DFT results

YAl3O6 in R3, Ge at the Al position (site 1 of 3), x_Ge = 8.33% by r²SCAN -> lattice constant a 5.051 Å, lattice constant c 13.33 Å, mean distance from the doped site to its 6 nearest neighbours 2.068 Å, change in volume per atom 2.404 %
TaNbCo4 in F-43m by AM05 -> density of states within about 0.4 eV of the Fermi level 1.457 states/eV per atom, spin polarisation near the Fermi level -5.58 %, largest spin moment on one atom 0.208 μB
HfSn2S5Se in Cm, 2D slab, 2-layer by r²SCAN+D3(BJ) -> mean distance to the nearest neighbour 2.562 Å, height between the outermost atoms 9.161 Å, mean spacing of the layers 6.049 Å
SnO in Pmn21 by HSEsol -> computed smallest direct gap 2.771 eV [experiment: SnO (P4/nmm): smallest direct gap = 2.27 eV]